Computed values

Ga3Al2N2Sb3 (010) (No. 8), 3.8 Å thick film by LDA -> E_vac − E_CBM 3.77 eV
Zr2AgSe4 (I41/amd), Hf substituting for Zr, 1 in 8 by PBEsol -> mean density of states in a window of roughly ±0.4 eV centred on EF 0.422 states/eV per atom